DFT results

According to RPBE ΔSCF on r2SCAN+rVV10 geometries, an N atom (bonded to 3 C, and to Al of the surface) of intact adsorbed NMe3 on bare (110) face of NiAl (surface coverage 1.08 nm⁻²) (remark: not checked against measurements; the hole is probably overscreened in this small cell) has a core-level N 1s binding-energy shift (relative to N bonded to 3 C in gaseous NMe3, after adding the adsorbate-free surface's work function) of 0.36 eV.
At the HSE06 ΔSCF level, an N atom (bonded to 1 Al at 1.81 Å and 2 Ga at 1.85 Å; 3.7 Å from the defect's centre; 1.0 Å into the Al0.25Ga0.75N from the interface at the N face (000-1) of Al0.25Ga0.75N) at an N vacancy (charge -1; 2.3 Å into the amorphous Si3N4 from the interface at the N face (000-1) of Al0.25Ga0.75N) in a stack of slab of Al$_{0.25}$Ga$_{0.75}$N with Si$_3$N$_4$-covered polar faces (remark: atoms' shifts narrowly missed their lab check; one small model of the interface; includes a wider rearrangement of the stack; a bond of the stack has broken) shows a core-level N 1s binding-energy shift (relative to the mean line inside the Al0.25Ga0.75N without the defect) of -1.85 eV.
According to r2SCAN ΔSCF on r2SCAN+rVV10 geometries, an N atom (in C2H6N; bonded to 2 C, and to 2 Zr of the surface) of the adsorbed product of the step SiMe3(NMe2) → SiMe3* + NMe2* on pristine ($\bar{1}$11) facet of m-ZrO$_2$ (surface coverage 0.75 nm⁻²) (remark: not checked against measurements; the product may have lower forms) has a core-level N 1s binding-energy shift (relative to N bonded to 2 C and Si in gaseous SiMe3(NMe2)) of -1.04 eV, an initial-state part of the N 1s shift (relative to N bonded to 2 C and Si in gaseous SiMe3(NMe2)) of 0.86 eV and a final-state (screening) part of the N 1s shift (relative to N bonded to 2 C and Si in gaseous SiMe3(NMe2)) of -1.90 eV.
According to HSE06 ΔSCF on r2SCAN+rVV10 geometries, an N atom (in C4H12HfN2; bonded to 2 C and Hf; one of 2 alike) of the adsorbed product of the step O-H* + O-Hf(NMe2)3* → (O)2Hf(NMe2)2* + HNMe2 (earlier: Hf(NMe2)4 binds at O-H and loses NMe2 as HNMe2) on hydroxylated hexagonal La2O3(0001), with 10.0 OH per nm² (coverage 0.83 per nm²) (remark: not checked against measurements; one of several forms of this termination; the surface is metastable, as it has a lower form; the product may have lower forms; a little less sure, as it converged slowly) has a core-level N 1s binding-energy shift (relative to N bonded to 2 C and Hf in gaseous Hf(NMe2)4) of -2.00 eV.
According to HSE06 ΔSCF on r2SCAN geometries, P on N's site next to interstitial N in wurtzite GaN in P63mc (charge +1, atom: N with 1 P at 1.74 Å and 3 Ga at 1.97 to 2.05 Å, 1.7 Å from the defect) (remark: such values missed their lab check) has a core-level N 1s binding-energy shift (relative to the perfect crystal) of 0.97 eV.
At the PBEsol ΔSCF on r2SCAN geometries level, a vacancy of Si in beta-Si3N4 in P63/m (charge -4, atom: N with 2 Si at 1.58 to 1.59 Å, 1.6 Å from the defect) (remark: such values missed their lab check) shows a core-level N 1s binding-energy shift (relative to the same site in the perfect crystal) of -4.52 eV and a core-level N 1s binding-energy shift (relative to the mean over N's sites in the perfect crystal) of -4.81 eV.
At the PBEsol ΔSCF on r2SCAN+rVV10 geometries level, an N atom (in C5H15N2Si; bonded to 2 C and Si, and to Mo of the surface) of reacted SiMe2(NMe2)2 (split into C5H15N2Si (on Mo) and CH3 (on Mo)) on bare Mo(110) surface (surface coverage 0.89 nm⁻²) (remark: not checked against measurements; other products may be lower) shows a core-level N 1s binding-energy shift (relative to N bonded to 2 C and Si in gaseous SiMe2(NMe2)2, after adding the adsorbate-free surface's work function) of 0.15 eV.
At the r2SCAN ΔSCF on r2SCAN+rVV10 geometries level, an N atom (bonded to H and 2 Si) of intact adsorbed SiMe3(NHSiMe3) on bare RuAl(110) (coverage 1.00 per nm²) (remark: not checked against measurements; at best metastable, as a reacted form is lower) shows a core-level N 1s binding-energy shift (relative to N bonded to H and 2 Si in gaseous SiMe3(NHSiMe3), after adding the adsorbate-free surface's work function) of -0.58 eV, an initial-state part of the N 1s shift (relative to N bonded to H and 2 Si in gaseous SiMe3(NHSiMe3), after adding the adsorbate-free surface's work function) of 1.06 eV and a final-state (screening) part of the N 1s shift (relative to N bonded to H and 2 Si in gaseous SiMe3(NHSiMe3), after adding the adsorbate-free surface's work function) of -1.64 eV.
According to r2SCAN ΔSCF on r2SCAN+rVV10 geometries, an N atom (in C4H11NSi; bonded to 2 C and Si; accepting an H bond from O) of the adsorbed product of the step O-SiMe2(NMe2)* + H → O-SiMe(NMe2)(CH2)* + H2 (earlier: SiMe2(NMe2)2 binds at O-H and loses NMe2 as HNMe2) on low-cristobalite SiO$_2$ (101) facet terminated by single silanols at 4.9/nm² (surface coverage 0.61 nm⁻²) (remark: not checked against measurements; the product may have lower forms) has a core-level N 1s binding-energy shift (relative to N bonded to 2 C and Si in gaseous SiMe2(NMe2)2) of 0.90 eV, an initial-state part of the N 1s shift (relative to N bonded to 2 C and Si in gaseous SiMe2(NMe2)2) of 1.61 eV and a final-state (screening) part of the N 1s shift (relative to N bonded to 2 C and Si in gaseous SiMe2(NMe2)2) of -0.71 eV.
According to r2SCAN ΔSCF on r2SCAN+rVV10 geometries, an N atom (bonded to O, and to 3 Ti of the surface) of intact adsorbed NO on O/TiN(111) (1 ML in bulk-continuation N sites, 1/3 of the O present as OH) (surface coverage 1.08 nm⁻²) (remark: not checked against measurements; an idealized termination; a bond of the surface opens) has a core-level N 1s binding-energy shift (relative to N bonded to 3 H in gaseous NH3, after adding the adsorbate-free surface's work function) of -4.44 eV, an initial-state part of the N 1s shift (relative to N bonded to 3 H in gaseous NH3, after adding the adsorbate-free surface's work function) of 0.61 eV and a final-state (screening) part of the N 1s shift (relative to N bonded to 3 H in gaseous NH3, after adding the adsorbate-free surface's work function) of -5.05 eV.
According to PBEsol ΔSCF on HSE06 geometries, an N atom (bonded to 1 H at 1.00 Å and 3 Ga at 1.95 to 1.96 Å; bonded to the added H; 1.2 Å into the GaN from the interface at the N face (000-1) of GaN) at interstitial H (charge +1; 0.2 Å into the GaN from the interface at the N face (000-1) of GaN) in a stack of pseudomorphic Al$_{0.25}$Ga$_{0.75}$N/GaN(0001) (remark: atoms' shifts narrowly missed their lab check; one small model of the interface; the alloy is an ordered stand-in) has a core-level N 1s binding-energy shift (relative to the same atom without the defect) of 1.09 eV, an initial-state part of the N 1s shift (relative to the same atom without the defect) of 0.71 eV and a final-state (screening) part of the N 1s shift (relative to the same atom without the defect) of 0.38 eV.
According to HSE06 ΔSCF on r2SCAN+rVV10 geometries, an N atom (bonded to 2 C and Si, and to Al of the surface) of intact adsorbed SiH(NMe2)3 on Al$_2$O$_3$ (amorphous, 7.2 surface OH per nm²) (surface coverage 0.90 nm⁻²) (remark: not checked against measurements; one small patch, and a learned potential made the glass; the surface is metastable, as it has a lower form) has a core-level N 1s binding-energy shift (relative to N bonded to 2 C and Si in gaseous SiH(NMe2)3) of 1.26 eV.
According to PBEsol ΔSCF on r2SCAN+rVV10 geometries, an N atom (in C4H13NSi2; bonded to H and 2 Si, and to Rh of the surface) of reacted SiMe3(NHSiMe3) (split into C4H13NSi2 (on Rh) and 2 × CH3 (on Rh)) on bare Rh(111) surface (surface coverage 1.01 nm⁻²) (remark: not checked against measurements; other products may be lower) has a core-level N 1s binding-energy shift (relative to N bonded to H and 2 Si in gaseous SiMe3(NHSiMe3), after adding the adsorbate-free surface's work function) of 0.23 eV.
According to r2SCAN ΔSCF on r2SCAN+rVV10 geometries, an N atom (in C4H12HfN2; bonded to 2 C and Hf, and to Hf of the surface) of the adsorbed product of the step O-H* + O-Hf(NMe2)3* → (O)2Hf(NMe2)2* + HNMe2 (earlier: Hf(NMe2)4 binds at O-H and loses NMe2 as HNMe2) on hydroxylated ($\bar{1}$11) surface of monoclinic HfO$_2$ with 2.3 terminal and 2.3 bridging OH groups per nm² (surface coverage 0.76 nm⁻²) (remark: not checked against measurements; the product may have lower forms) has a core-level N 1s binding-energy shift (relative to N bonded to 2 C and Hf in gaseous Hf(NMe2)4) of 0.10 eV, an initial-state part of the N 1s shift (relative to N bonded to 2 C and Hf in gaseous Hf(NMe2)4) of 1.11 eV and a final-state (screening) part of the N 1s shift (relative to N bonded to 2 C and Hf in gaseous Hf(NMe2)4) of -1.01 eV.
According to r2SCAN ΔSCF on r2SCAN+rVV10 geometries, an N atom (bonded to 2 C and Si, and to Ti of the surface) of intact adsorbed SiMe3(NMe2) on clean C54 TiSi$_2$(001) surface (surface coverage 0.64 nm⁻²) (remark: not checked against measurements; the thin slab distorts; the surface is metastable, as it has a lower form; a bond of the surface opens) has a core-level N 1s binding-energy shift (relative to N bonded to 2 C and Si in gaseous SiMe3(NMe2), after adding the adsorbate-free surface's work function) of -0.07 eV, an initial-state part of the N 1s shift (relative to N bonded to 2 C and Si in gaseous SiMe3(NMe2), after adding the adsorbate-free surface's work function) of 2.04 eV and a final-state (screening) part of the N 1s shift (relative to N bonded to 2 C and Si in gaseous SiMe3(NMe2), after adding the adsorbate-free surface's work function) of -2.11 eV.
According to PBEsol ΔSCF on r2SCAN geometries, the vacancy–Ga complex (V$_{N}$–Ga$_{Al}$) in wurtzite aluminum nitride in P6$_3$mc (charge -1, atom: N with 3 Al at 1.86 to 1.87 Å and 1 Ga at 2.04 Å, 2.0 Å from the defect) (remark: such values missed their lab check) has a core-level N 1s binding-energy shift (relative to the perfect crystal) of -0.82 eV.
At the PBEsol ΔSCF on HSE06 geometries level, an N atom (bonded to 3 Si at 1.72 to 1.93 Å; 1.9 Å from the defect's centre; 1.3 Å into the amorphous Si3N4 from the interface) at a Si dangling bond (backed by three N) (charge -1; 2.3 Å into the amorphous Si3N4 from the interface) in a stack of SiO2 on Si3N4 (model 2) (remark: atoms' shifts narrowly missed their lab check; one small model of the interface) shows a core-level N 1s binding-energy shift (relative to the same atom without the defect) of -1.39 eV, an initial-state part of the N 1s shift (relative to the same atom without the defect) of -1.21 eV and a final-state (screening) part of the N 1s shift (relative to the same atom without the defect) of -0.18 eV.
At the PBEsol ΔSCF on r2SCAN+rVV10 geometries level, an N atom (in C4H12N2Si; bonded to 2 C and Si) of reacted SiH2(NMe2)2 (split into C4H13N2Si (on Ru) and H (on Ru)) on bare Ru(0001) surface (surface coverage 0.99 nm⁻²) (remark: not checked against measurements; other products may be lower) shows a core-level N 1s binding-energy shift (relative to N bonded to 2 C and Si in gaseous SiH2(NMe2)2, after adding the adsorbate-free surface's work function) of -0.70 eV.
At the HSE06 ΔSCF on r2SCAN+rVV10 geometries level, an N atom (in H9NSi3; bonded to 3 Si, and to Mg of the surface) of reacted trisilylamine (rearranged) on bare (100) face of MgO (surface coverage 0.71 nm⁻²) (remark: not checked against measurements; other products may be lower) shows a core-level N 1s binding-energy shift (relative to N bonded to 3 Si in gaseous SiH3(NSi2H6)) of -2.56 eV.
According to PBEsol ΔSCF on r2SCAN geometries, the vacancy–N complex (V$_{S}$–N$_{S}$) in 2H-molybdenum disulphide in P6$_3$/mmc (2H polytype, at the measured lattice, charge +1, atom: N with 3 Mo at 1.93 Å, part of the defect) (remark: such values missed their lab check) has a core-level N 1s binding-energy shift (relative to N on S's site at charge -1) of 2.05 eV.
According to HSE06 ΔSCF on r2SCAN+rVV10 geometries, an N atom (in C6H18HfN3; bonded to 2 C and Hf, and to In of the surface) of the adsorbed product of the step Hf(NMe2)4 → Hf(NMe2)3* + NMe2* on bare InP(110) (coverage 0.68 per nm²) (remark: not checked against measurements; the product may have lower forms) has a core-level N 1s binding-energy shift (relative to N bonded to 2 C and Hf in gaseous Hf(NMe2)4) of 0.64 eV.
At the PBEsol ΔSCF on r2SCAN+rVV10 geometries level, an N atom (bonded to 2 C and Zr) of intact adsorbed ZrCp(NMe2)3 on bare, unpassivated amorphous InGaZnO$_4$ (surface coverage 0.86 nm⁻²) (remark: not checked against measurements; one small patch, and a learned potential made the glass; at best metastable, as a reacted form is lower) shows a core-level N 1s binding-energy shift (relative to N bonded to 2 C and Zr in gaseous ZrCp(NMe2)3) of 0.39 eV.
According to r2SCAN ΔSCF on r2SCAN+rVV10 geometries, an N atom (bonded to N) of intact adsorbed N2 on O-covered Ir(111) (0.25 ML, fcc sites, 2×2) (surface coverage 0.98 nm⁻²) (remark: not checked against measurements) has a core-level N 1s binding-energy shift (relative to N bonded to N in gaseous N2, after adding the adsorbate-free surface's work function) of -5.19 eV, an initial-state part of the N 1s shift (relative to N bonded to N in gaseous N2, after adding the adsorbate-free surface's work function) of 0.61 eV and a final-state (screening) part of the N 1s shift (relative to N bonded to N in gaseous N2, after adding the adsorbate-free surface's work function) of -5.80 eV.
At the r2SCAN ΔSCF level, the N–Sn complex (N$_{i}$–Sn$_{Si}$) in diamond cubic silicon in Fd$\bar{3}$m (charge -1, atom: N with 3 Si at 1.74 to 1.76 Å, part of the defect) (remark: such values missed their lab check; one k-point can split like atoms by about 0.3 eV) shows a core-level N 1s binding-energy shift (relative to N on Si's site at charge -1) of -0.36 eV, an initial-state part of the N 1s shift (relative to N on Si's site at charge -1) of -0.68 eV and a final-state (screening) part of the N 1s shift (relative to N on Si's site at charge -1) of 0.32 eV.
At the HSE06 ΔSCF on r2SCAN geometries level, the O–N complex (O$_{As}$–N$_{As}$) in zinc blende gallium(III) arsenide (charge +1, atom: N with 4 Ga at 1.97 to 2.11 Å, part of the defect) (remark: such values missed their lab check; one k-point can split like atoms by about 0.3 eV) shows a core-level N 1s binding-energy shift (relative to N on As's site at charge 0) of 0.35 eV.
According to r2SCAN ΔSCF, an N atom (bonded to 1 Al at 2.04 Å and 5 Ti at 2.07 to 2.23 Å; bonded to the added Al; 1.0 Å into the electrode from the electrode's outer plane that the polarization points towards) at Al on Ti's site (in the electrode's outer plane that the polarization points towards) in a stack of orthorhombic Hf0.5Zr0.5O2 between TiN(111) electrodes with 5.6 more O per nm² (remark: atoms' shifts narrowly missed their lab check; one small model of the interface; the oxide has a head-to-head domain wall) has a core-level N 1s binding-energy shift (relative to the same atom without the defect) of -0.25 eV.
At the HSE06 ΔSCF level, an N atom (bonded to 4 Si at 1.78 to 1.89 Å; 1.9 Å from the defect's centre; 0.5 Å into the amorphous Si4O5N2 from the interface) at a Si dangling bond (backed by two N and one O) (charge +1; 1.4 Å into the amorphous Si4O5N2 from the interface) in a stack of Si(001)–Si$_4$O$_5$N$_2$ interface (remark: atoms' shifts narrowly missed their lab check; one small model of the interface) shows a core-level N 1s binding-energy shift (relative to the same atom without the defect) of 2.00 eV.
According to PBEsol ΔSCF on HSE06 geometries, an N atom (bonded to 1 Al at 1.90 Å and 3 Ga at 1.95 to 1.96 Å; 5.9 Å into the Al0.25Ga0.75N from the interface at the N face (000-1) of Al0.25Ga0.75N) in a stack of slab of Al$_{0.25}$Ga$_{0.75}$N with SiO$_2$-covered polar faces (remark: atoms' shifts narrowly missed their lab check; one small model of the interface) has a core-level N 1s binding-energy shift (relative to the mean line inside the Al0.25Ga0.75N) of 0.02 eV, an initial-state part of the N 1s shift (relative to the mean line inside the Al0.25Ga0.75N) of 0.02 eV and a final-state (screening) part of the N 1s shift (relative to the mean line inside the Al0.25Ga0.75N) of 0.00 eV.